Calculated properties

Q: What does DFT-HSE06 give for monoclinic Al15Ti8NbO40 (Pm) (non-spin-polarized)?
A: The density is 3.85 g/cm³.